First-principles data

- otherwise hydrogen-terminated Ge(001) 2x1 surface, reaction SiH2Cl* + H* → SiH2* + HCl(g) (elimination from an adsorbed fragment; the group's Cl leaves with the other site's H) at the two atoms of one dimer (Ge-SiH2Cl and Ge-H), 2.56 nm² cell: rev-vdW-DF2//r2SCAN+rVV10 (remark: not checked against measurements) energy change of reaction to the separated products at the most favorable site identified 1.85 eV
- the reaction cyclo[CH(SiH3)CHCHCHCH]* → (Cp)* + SiH3* on Mo/Si-terminated tetragonal MoSi2(110): optB88-vdW//rev-vdW-DF2 (remark: not checked against measurements) reaction energy with each species adsorbed separately 0.25 eV
- fluorine loss from adsorbed SiF2 (SiF2* → SiF* + F*) on the Si/Ti-terminated C54-TiSi2(131) slab with bulk axes a < b < c: rev-vdW-DF2 (remark: not checked against measurements) reaction energy with each species adsorbed separately -0.36 eV
- transfer of one hydrogen atom from H2O* to the surface, leaving OH*, on RhAl(110) (Al/Rh-terminated, 3.0 preadsorbed AlCl/nm²), 1.01 nm² cell: rev-vdW-DF2 (remark: not checked against measurements; the search may have missed a lower arrangement of the layer) reaction energy with each species adsorbed separately -0.38 eV
- low-density a-SiO2, reaction Si-O + HCl → Si-Cl + H-O of one molecule with one Si-O bond, at one 1.62 Å bond picked for a low transition state, with the attacked Si bonded to 4 O, and the leaving O to 2 Si at an angle of 123° to the bond: r2SCAN+rVV10 (remark: this method missed its lab check on reaction energies; the glass is a bond-switching model; the attacked bond doesn't fully break) overall reaction energy from the free gas molecule and guest-free glass to the product (negative if downhill) 0.46 eV
- H-covered Si(110) surface, apart from the reacting sites, reaction F* + H* → HF(g) (recombinative desorption) at two top atoms that face each other across a trough (Si-F and Si-H), 1.25 nm² cell: HSE06-D3(BJ)//r2SCAN+rVV10 with a ωB97M-V cluster correction (remark: not checked against measurements) reaction energy ΔE before by-product desorption, products adsorbed 3.30 eV
- elementary step cyclo[C(CC)CCCHCH]_ads → CHCHC(CC)CC_ads at the Al/Ru-terminated RuAl(110) surface: r2SCAN+rVV10//rev-vdW-DF2 (remark: not checked against measurements; the slab's lower magnetic state isn't used) reaction energy with each species adsorbed separately 0.79 eV
- cleavage of chlorine from surface-bound SiCl3I, with SiCl2I and Cl both staying adsorbed, on Mo5Si3(110) terminated by silicon: rev-vdW-DF2 (remark: not checked against measurements) reaction energy with each species adsorbed separately -1.56 eV
- decomposition of surface-bound H2O to surface-bound OH and H on Mo(321) with 3.6 coadsorbed N(CH3)2 per nm², 1.11 nm² cell: r2SCAN+rVV10//rev-vdW-DF2 (remark: not checked against measurements) reaction energy with each species adsorbed separately -2.09 eV
- Si2N2O with an amorphous structure, reaction Si-O + CH3OH → Si-OCH3 + H-O of one molecule with one Si-O bond, at one 1.64 Å bond picked as typical, with the attacked Si bonded to 1 O and 3 N, and the leaving O to 2 Si at an angle of 128° to the bond: PBE0-D3(BJ) on r2SCAN+rVV10 geometries (remark: the same calculation in r2SCAN+rVV10 missed its lab check on reaction energies; a learned potential made the glass; other bonds change too; the attacked bond doesn't fully break) overall reaction energy from the free gas molecule and guest-free glass to the product (negative if downhill) 1.95 eV
- CHCOH* → CCOH* + H* on Ir(100): rev-vdW-DF2 (remark: not checked against measurements) reaction energy with each species adsorbed separately 0.40 eV
- Ni(CH2CHCH2)2* ⟶ Ni(CH2CHCH2)(CH2CHCH)* + H* at the Ni-terminated (100) facet of δ-phase Ni2Si (lattice constants b < a < c): r2SCAN+rVV10//rev-vdW-DF2 (remark: this method puts whole depositions too far uphill) reaction energy with each species adsorbed separately 0.25 eV
- elementary step *Si(CH3)3(OC(CH3)(CHC(CH3)(O))) → *Si(CH3)2(OC(CH3)(CHC(CH3)(O))) + *CH3 over Pt(111): r2SCAN+rVV10//rev-vdW-DF2 (remark: not checked against measurements) reaction energy with each species adsorbed separately -1.31 eV
- reaction ScCp3* + H* → ScCp2* + CpH* on Sc/Si-terminated ScSi(010) (axes c < a < b): RPBE//rev-vdW-DF2 (remark: this method puts whole depositions too far uphill; an adsorbate's ring lies on the surface, and has nearly left its metal) reaction energy with each species adsorbed separately 0.08 eV
- reaction ZrCpCl2* + Al(CH3)2Cl2* → Zr(CH3)CpCl2* + Al(CH3)Cl2* on Al-terminated D023-ZrAl3(110): rev-vdW-DF2 (remark: this method puts whole depositions too far uphill) reaction energy with each species adsorbed separately 0.05 eV
- the reaction Al(CH3)3Cl* → Al(CH3)2Cl* + CH3* on Al/Cu-terminated η2-CuAl(001) (axes b < c < a): optB88-vdW//rev-vdW-DF2 (remark: this method puts whole depositions too far uphill) reaction energy with each species adsorbed separately -0.67 eV
- otherwise clean Si(001)-2×1 with rebonded SB steps, reaction CH3* + H* → CH4(g) (recombinative desorption) at two neighbouring rebonded atoms at a step's foot (Ge-CH3 and Ge-H), 4.73 nm² cell: rev-vdW-DF2//r2SCAN+rVV10 (remark: not checked against measurements; a structure isn't fully relaxed; its electronic state is in doubt; other bonds change too; the steps were kept buckled, though a level form with spins is lower in some methods) energy of reaction to the separated products 0.80 eV, energy needed to release the adsorbed product into the gas phase 0.01 eV
- β-phase Si3N4(0001) at coverages of 6.0 NH2 nm⁻² and 6.0 NH nm⁻², reaction N-Si(SiCl3)Cl2* + NH2 → N-Si(SiCl3)Cl(NH2)* + Cl (ligand's substitution by a radical; following N-H* + Si2Cl6 → N-Si(SiCl3)Cl2* + HCl; the grafted Si is bonded to one NH of the surface; SiCl3 = trichlorosilyl), 1.50 nm² cell: HSE06-D3(BJ)//r2SCAN+rVV10 (remark: not checked against measurements; a state is metallic, and so sensitive to the k-mesh; its electronic state is in doubt) energy of reaction with all products still adsorbed, relative to the isolated reactants -0.75 eV, energy change on desorption of the product molecule (adsorbed → gas) 0.80 eV
- borophosphosilicate glass with three B and two P to 14 Si (modelled as Si28B6P4O75), reaction P-O + HBr → P-Br + H-O of one molecule with one P-O bond, at one 1.58 Å bond picked as typical, with the attacked P bonded to 4 O, and the leaving O to 1 B and 1 P at an angle of 140° to the bond: rev-vdW-DF2 on r2SCAN+rVV10 geometries (remark: the same calculation in r2SCAN+rVV10 missed its lab check on reaction energies; the glass is a bond-switching model; other bonds change too) overall reaction energy from the free gas molecule and guest-free glass to the product (negative if downhill) 0.59 eV
- hydroxylated rutile SnO2(110), with 4.7 terminal OH and 4.7 bridging OH per nm², reaction O-H* + O-SnBr3* → (O)2SnBr2* + HBr (later ligand exchange; following O-H* + SnBr4 → O-SnBr3* + HBr; the grafted Sn is bonded to one O and one OH of the surface), 1.29 nm² cell: HSE06-D3(BJ)//r2SCAN+rVV10 (remark: not checked against measurements; sensitive to the slab's thickness) energy of reaction to the separated products 1.48 eV, reaction energy ΔE before by-product desorption, products adsorbed 1.15 eV, energy needed to release the adsorbed product into the gas phase 0.34 eV
- non-crystalline SiC hydrogenated to 42 at.% H (cell formula Si40C44H60), reaction Si-C + HCl → Si-Cl + H-C of one molecule with one Si-C bond, at one 1.89 Å bond picked for a low product, with the attacked Si bonded to 4 C, and the leaving C to 1 H and 3 Si at angles of 84°, 113° and 116° to the bond: r2SCAN on r2SCAN+rVV10 geometries (remark: the same calculation in r2SCAN+rVV10 missed its lab check on reaction energies; the glass is a bond-switching model) overall reaction energy from the free gas molecule and guest-free glass to the product (negative if downhill) -1.33 eV
- amorphous SiOₓ with x = 1.5 (modelled as Si44O66), reaction Si-O + NH3 → Si-NH2 + H-O of one molecule with one Si-O bond, at one 1.63 Å bond picked for a low transition state, with the attacked Si bonded to 3 O and 1 Si, and the leaving O to 2 Si at an angle of 157° to the bond: PBE0-D3(BJ) on r2SCAN+rVV10 geometries (remark: the same calculation in r2SCAN+rVV10 missed its lab check on reaction energies; the glass is a bond-switching model) overall reaction energy from the free gas molecule and guest-free glass to the product (negative if downhill) 0.59 eV
- H-terminated 4H-SiC(0001), reaction SiH4(g) + H* → SiH3* + H2(g) (exchange with a surface group; the molecule's Si atom gives one of its own H atoms to the leaving group, and takes the surface's) at a surface Si atom, 0.98 nm² cell: r2SCAN+rVV10 (remark: not checked against measurements) reaction energy ΔE, separated reactants → separated products, at the most favorable site found 0.17 eV
- HCOOH* dissociating to HCOO* + H* on Rh(111) at 2.5 Me-amd/nm², 1.57 nm² cell, Me-amd: N,N'-dimethylacetamidinate: rev-vdW-DF2 (remark: not checked against measurements) reaction energy with each species adsorbed separately -0.57 eV
- the reaction CH3C* → CH2C* + H* on Co/Si-terminated CoSi2(110): r2SCAN+rVV10//rev-vdW-DF2 (remark: not checked against measurements) reaction energy with each species adsorbed separately 0.66 eV
- the reaction H2* + Cl* → HCl* + H* on Ru/Si-terminated CsCl-type RuSi(110) precovered with 8.2 Cl per nm², 0.97 nm² cell: rev-vdW-DF2 (remark: not checked against measurements; the layer rearranges into a higher form than its reference, and a lower one may exist; the surface itself rearranges; the layer rearranges into a lower form than its reference; the layer has a lower arrangement that the search missed; the search may have missed a lower arrangement of the layer) reaction energy with each species adsorbed separately 0.13 eV
- reaction Ni(CO)* → Ni* + CO* on Al-terminated Ni2Al3(10-11): r2SCAN+rVV10//rev-vdW-DF2 (remark: this method puts whole depositions too far uphill) reaction energy with each species adsorbed separately 0.51 eV
- HCN(ads) → CN(ads) + H(ads) on Mo3Si(110) (Si termination, Si precoverage 17.7 nm⁻²), 1.35 nm² cell: rev-vdW-DF2 (remark: not checked against measurements; the surface itself rearranges; the layer rearranges into a lower form than its reference; the search may have missed a lower arrangement of the layer) reaction energy with each species adsorbed separately 0.54 eV
- otherwise clean GaAs(001)-c(4×4)β, reaction C(CH3)3* → H* + CH2C(CH3)2(g) (β-hydride elimination; the group's β H atom goes to a surface As atom that is two bonds from its site) at the two atoms of one dimer (As-C(CH3)3 and bare As), the dimer is the middle one of its block, 1.28 nm² cell: RPBE//r2SCAN+rVV10 (remark: not checked against measurements; other bonds change too) energy of reaction to the separated products 0.32 eV, reaction energy ΔE before by-product desorption, products adsorbed 0.51 eV, energy needed to release the adsorbed product into the gas phase -0.19 eV
- borosilicate glass with four B to 15 Si (modelled as Si30B8O72), reaction B-O + H2 → B-H + H-O of one molecule with one B-O bond, at one 1.37 Å bond picked for a low transition state, with the attacked B bonded to 3 O, and the leaving O to 1 B and 1 Si at an angle of 124° to the bond: r2SCAN+rVV10 (remark: this method missed its lab check on reaction energies; the glass is a bond-switching model) overall reaction energy from the free gas molecule and guest-free glass to the product (negative if downhill) 0.66 eV
- reaction SiH2Cl2* → SiH2Cl* + Cl* on Si-terminated MnP-type RhSi(011) (axes b < a < c) precovered with 4.4 CH2CHCH2 per nm², 1.58 nm² cell: rev-vdW-DF2 (remark: not checked against measurements; the layer rearranges into a higher form than its reference, and a lower one may exist) reaction energy with each species adsorbed separately -0.05 eV
- cleavage of CF3C(O)CC(CF3)O* into CF2C(O)CC(CF3)O* and F* on the Al/Cu-terminated (101) surface of θ-phase CuAl2: RPBE//rev-vdW-DF2 (remark: not checked against measurements) reaction energy with each species adsorbed separately -1.83 eV